Task: estimate the r2SCAN result for an O atom (bonded to 2 In and 2 Ga; to 1 In and 2 Ga without the defect; 3.41 Å from the defect) at an O vacancy holding one H (charge -1; as H on metal; the missing O was bonded to 1 In, 2 Ga and 1 Zn; nearest metals Zn at 2.1 Å, In at 2.2 Å, Ga at 2.2 Å, Ga at 2.8 Å and Zn at 3.1 Å) in amorphous InGaZnO_x (In/Ga/Zn molar ratio 1/4/1) (remark: not checked against measurements; a learned potential made the glass; it may ionize in a larger cell; metals trap two of the electrons, and in HSE06 such forms are almost never as stable as charge +1; without the cell's charged background, about 0.2 eV higher per unit of positive charge; with the core hole its sign may differ).
Answer: initial-state O 1s binding-energy shift (relative to its element's mean in the defect-free film) -0.22 eV and initial-state O 1s binding-energy shift (relative to the same atom without the defect) 0.27 eV

Task: estimate the r2SCAN result for an O atom (bonded to 3 Ga; 3.74 Å from the defect) at interstitial H (charge -1; as H on metal; nearest metals Ga at 1.6 Å, Ga at 2.7 Å, Ga at 3.2 Å, Ga at 3.2 Å and Zn at 3.4 Å) in amorphous Ga-Zn oxide (Ga:Zn = 5:1) (remark: not checked against measurements; a learned potential made the glass; usually not the lowest form at this charge; includes a lasting rearrangement of the glass; without the cell's charged background, about 0.2 eV higher per unit of positive charge; with the core hole its sign may differ).
Answer: initial-state O 1s binding-energy shift (relative to its element's mean in the defect-free film) 0.69 eV and initial-state O 1s binding-energy shift (relative to the same atom without the defect) -0.11 eV

Q: What does r2SCAN give for an O atom (bonded to 1 In and 3 Zn; 3.11 Å from the defect) at interstitial H (charge -1; as H on metal; nearest metals Zn at 1.7 Å, Zn at 1.7 Å, Ga at 2.9 Å, Zn at 3.1 Å and Ga at 3.4 Å) in amorphous InGaZnO_x (In/Ga/Zn molar ratio 1/3/6) (remark: not checked against measurements; a learned potential made the glass; usually not the lowest form at this charge; without the cell's charged background, about 0.2 eV higher per unit of positive charge; with the core hole its sign may differ)?
A: The initial-state O 1s binding-energy shift (relative to its element's mean in the defect-free film) is -0.21 eV and the initial-state O 1s binding-energy shift (relative to the same atom without the defect) is 0.37 eV.

Q: What does r2SCAN give for an O atom (bonded to 2 In and 2 Ga; 3.67 Å from the defect) at interstitial H (charge +1; as a hydroxyl; nearest metals Ga at 2.5 Å, In at 2.6 Å, In at 2.9 Å, In at 3.0 Å and In at 3.1 Å) in In-Ga-O in the amorphous phase (In:Ga at. ratio 3:1) (remark: not checked against measurements; a learned potential made the glass; without the cell's charged background, about 0.2 eV higher per unit of positive charge; with the core hole its sign may differ)?
A: The initial-state O 1s binding-energy shift (relative to its element's mean in the defect-free film) is 0.33 eV and the initial-state O 1s binding-energy shift (relative to the same atom without the defect) is 0.08 eV.

Task: estimate the r2SCAN result for an O atom (bonded to 1 In, 1 Ga and 2 Zn; 2.70 Å from the defect) at an O vacancy (charge +2; the missing O was bonded to 2 In, 1 Ga and 1 Zn; nearest metals In at 2.3 Å, Zn at 2.5 Å, Ga at 2.8 Å, In at 2.8 Å and Ga at 3.0 Å) in amorphous InGaZnO_x (In/Ga/Zn molar ratio 1/1/2) (remark: not checked against measurements; a learned potential made the glass; without the cell's charged background, about 0.2 eV higher per unit of positive charge; with the core hole its sign may differ).
Answer: initial-state O 1s binding-energy shift (relative to its element's mean in the defect-free film) 0.86 eV and initial-state O 1s binding-energy shift (relative to the same atom without the defect) 0.48 eV

Q: What does r2SCAN give for an O atom (bonded to 1 Ga and 2 Zn; to 1 Ga and 3 Zn without the defect; 2.87 Å from the defect) at an O vacancy holding two H (charge 0; as two H on metals; the missing O was bonded to 1 Ga and 3 Zn; nearest metals Zn at 2.0 Å, Ga at 2.2 Å, Zn at 2.3 Å, Zn at 2.3 Å and Ga at 3.3 Å) in Ga-Zn-O in the amorphous phase (Ga:Zn at. ratio 1:2) (remark: not checked against measurements; a learned potential made the glass; with the core hole its sign may differ)?
A: The initial-state O 1s binding-energy shift (relative to its element's mean in the defect-free film) is -0.05 eV and the initial-state O 1s binding-energy shift (relative to the same atom without the defect) is -0.05 eV.

Task: estimate the r2SCAN result for an O atom (neighbours In at 2.03 Å (which has 5 O), In at 2.07 Å (5 O), In at 2.10 Å (6 O); 2.58 Å from the defect) at an O vacancy with one H 4.6 Å away (charge +1; as H on metal; the missing O was bonded to 1 In and 3 Zn; the metals nearest to the vacant site are Zn at 1.9 Å, Zn at 2.3 Å, In at 2.6 Å, Zn at 2.9 Å and Ga at 3.2 Å) in InGaZnO4 (amorphous, quench rate = 270 K/ps) (remark: not checked against measurements; a learned potential made the glass; includes a lasting rearrangement of the glass; without the cell's charged background, about 0.2 eV higher per unit of positive charge; with the core hole its sign may differ).
Answer: initial-state O 1s binding-energy shift (relative to its element's mean in the defect-free film) -0.53 eV and initial-state O 1s binding-energy shift (relative to the same atom without the defect) -1.16 eV

Q: What does r2SCAN give for an O atom (bonded to 4 In; 3.14 Å from the defect) at an O vacancy holding two H (charge 0; as two H on metals; the missing O was bonded to 3 In; nearest metals In at 1.8 Å, In at 2.2 Å, In at 2.3 Å, In at 3.1 Å and In at 3.3 Å) in In-Zn-O in the amorphous phase (In:Zn at. ratio 5:1) (remark: not checked against measurements; a learned potential made the glass; includes a lasting rearrangement of the glass; with the core hole its sign may differ)?
A: The initial-state O 1s binding-energy shift (relative to its element's mean in the defect-free film) is 0.36 eV and the initial-state O 1s binding-energy shift (relative to the same atom without the defect) is 0.23 eV.

Q: What does r2SCAN give for an O atom (bonded to 1 In, 2 Ga and 1 Zn; to 1 In and 2 Ga without the defect; 3.64 Å from the defect) at an O vacancy (charge +2; the missing O was bonded to 2 Ga and 1 Zn; nearest metals Ga at 2.0 Å, Zn at 2.1 Å, Zn at 2.7 Å, Ga at 3.2 Å and Ga at 3.2 Å) in amorphous InGaZnO_x (In/Ga/Zn molar ratio 2/3/1) (remark: not checked against measurements; a learned potential made the glass; includes a lasting rearrangement of the glass; without the cell's charged background, about 0.2 eV higher per unit of positive charge; with the core hole its sign may differ)?
A: The initial-state O 1s binding-energy shift (relative to its element's mean in the defect-free film) is 0.49 eV and the initial-state O 1s binding-energy shift (relative to the same atom without the defect) is 0.48 eV.

Q: What does r2SCAN give for an O atom (bonded to 2 In, 1 Ga and 1 Zn; 3.15 Å from the defect) at an O vacancy (charge +2; the missing O was bonded to 1 In, 1 Ga and 2 Zn; nearest metals Zn at 2.2 Å, Ga at 2.3 Å, Zn at 2.4 Å, In at 2.6 Å and Zn at 3.4 Å) in amorphous InGaZnO_x (In/Ga/Zn molar ratio 2/1/3) (remark: not checked against measurements; a learned potential made the glass; without the cell's charged background, about 0.2 eV higher per unit of positive charge; with the core hole its sign may differ)?
A: The initial-state O 1s binding-energy shift (relative to its element's mean in the defect-free film) is 0.56 eV and the initial-state O 1s binding-energy shift (relative to the same atom without the defect) is 0.23 eV.

Task: estimate the r2SCAN result for an O atom (bonded to 1 In and 2 Ga; 2.92 Å from the defect) at an O vacancy (charge +2; the missing O was bonded to 1 In, 2 Ga and 1 Zn; nearest metals In at 2.3 Å, Ga at 2.3 Å, Ga at 2.4 Å, Zn at 2.9 Å and Ga at 3.0 Å) in amorphous InGaZnO_x (In/Ga/Zn molar ratio 3/2/1) (remark: not checked against measurements; a learned potential made the glass; without the cell's charged background, about 0.2 eV higher per unit of positive charge; with the core hole its sign may differ).
Answer: initial-state O 1s binding-energy shift (relative to its element's mean in the defect-free film) 0.47 eV and initial-state O 1s binding-energy shift (relative to the same atom without the defect) 0.17 eV

Q: What does r2SCAN give for an O atom (bonded to 1 In and 3 Zn; 3.19 Å from the defect) at interstitial H (charge -1; as H on metal; nearest metals Zn at 1.6 Å, In at 2.0 Å, In at 3.3 Å, In at 3.3 Å and Zn at 3.4 Å) in amorphous InGaZnO_x (In/Ga/Zn molar ratio 5/1/6) (remark: not checked against measurements; a learned potential made the glass; usually not the lowest form at this charge; without the cell's charged background, about 0.2 eV higher per unit of positive charge; with the core hole its sign may differ)?
A: The initial-state O 1s binding-energy shift (relative to its element's mean in the defect-free film) is -0.23 eV and the initial-state O 1s binding-energy shift (relative to the same atom without the defect) is 0.04 eV.

Task: estimate the r2SCAN result for an O atom (bonded to 3 In and 1 Ga; 3.58 Å from the defect) at interstitial H (charge +1; as a hydroxyl; nearest metals Ga at 2.2 Å, Ga at 2.5 Å, In at 2.7 Å, In at 2.8 Å and Ga at 2.8 Å) in amorphous In-Ga oxide (In:Ga = 2:1) (remark: not checked against measurements; a learned potential made the glass; without the cell's charged background, about 0.2 eV higher per unit of positive charge; with the core hole its sign may differ).
Answer: initial-state O 1s binding-energy shift (relative to its element's mean in the defect-free film) 0.30 eV and initial-state O 1s binding-energy shift (relative to the same atom without the defect) 0.19 eV

Task: estimate the r2SCAN result for an O atom (bonded to 3 In and 1 Zn; 2.82 Å from the defect) at an O vacancy holding two H (charge 0; as two H on metals; the missing O was bonded to 4 In; nearest metals In at 1.7 Å, In at 2.4 Å, In at 2.4 Å, In at 2.8 Å and Zn at 3.7 Å) in In-Zn-O in the amorphous phase (In:Zn at. ratio 2:1) (remark: not checked against measurements; a learned potential made the glass; includes a lasting rearrangement of the glass; with the core hole its sign may differ).
Answer: initial-state O 1s binding-energy shift (relative to its element's mean in the defect-free film) 0.69 eV and initial-state O 1s binding-energy shift (relative to the same atom without the defect) 0.20 eV

Task: estimate the r2SCAN result for an O atom (bonded to 3 Ga; 3.32 Å from the defect) at an O vacancy (charge 0; the missing O was bonded to 2 Ga and 2 Zn; nearest metals Zn at 1.6 Å, Zn at 1.6 Å, Ga at 1.9 Å, Ga at 2.5 Å and Ga at 3.5 Å) in amorphous Ga-Zn oxide (Ga:Zn = 2:1) (remark: not checked against measurements; a learned potential made the glass; with the core hole its sign may differ).
Answer: initial-state O 1s binding-energy shift (relative to its element's mean in the defect-free film) -0.20 eV and initial-state O 1s binding-energy shift (relative to the same atom without the defect) 0.19 eV

Q: What does r2SCAN give for an O atom (neighbours Zn at 1.90 Å (which has 4 O), Zn at 2.01 Å (4 O), Zn at 2.02 Å (4 O), In at 2.08 Å (5 O); 2.39 Å from the defect) at an O vacancy (charge +2; the missing O was bonded to 2 In and 2 Zn; nearest metals Zn at 2.1 Å, Zn at 2.5 Å, In at 2.5 Å, Zn at 2.9 Å and In at 2.9 Å) in In-Zn-O in the amorphous phase (In:Zn at. ratio 1:3) (remark: not checked against measurements; a learned potential made the glass; includes a lasting rearrangement of the glass; without the cell's charged background, about 0.2 eV higher per unit of positive charge; with the core hole its sign may differ)?
A: The initial-state O 1s binding-energy shift (relative to its element's mean in the defect-free film) is 0.43 eV and the initial-state O 1s binding-energy shift (relative to the same atom without the defect) is 0.42 eV.

Q: What does r2SCAN give for an O atom (bonded to 3 Ga; 2.84 Å from the defect) at interstitial H (charge -1; as a hydroxyl; nearest metals Ga at 2.4 Å, Ga at 2.5 Å, Ga at 2.7 Å, Ga at 2.9 Å and Ga at 3.2 Å) in amorphous Ga2O3 (remark: not checked against measurements; a learned potential made the glass; metals trap two of the electrons; includes a lasting rearrangement of the glass; without the cell's charged background, about 0.2 eV higher per unit of positive charge; with the core hole its sign may differ)?
A: The initial-state O 1s binding-energy shift (relative to its element's mean in the defect-free film) is 0.20 eV and the initial-state O 1s binding-energy shift (relative to the same atom without the defect) is 0.05 eV.

Q: What does r2SCAN give for an O atom (bonded to 1 In and 2 Ga; 3.38 Å from the defect) at an O vacancy with one H 3.3 Å away (charge -1; as H on metal; the missing O was bonded to 2 Ga and 1 Zn; the metals nearest to the vacant site are In at 1.5 Å, Ga at 1.8 Å, Zn at 2.1 Å, In at 3.2 Å and Ga at 3.3 Å) in amorphous InGaZnO_x (In/Ga/Zn molar ratio 1/2/1) (remark: not checked against measurements; a learned potential made the glass; metals trap two of the electrons, and in HSE06 such forms are almost never as stable as charge +1; without the cell's charged background, about 0.2 eV higher per unit of positive charge; with the core hole its sign may differ)?
A: The initial-state O 1s binding-energy shift (relative to its element's mean in the defect-free film) is 0.15 eV and the initial-state O 1s binding-energy shift (relative to the same atom without the defect) is 0.17 eV.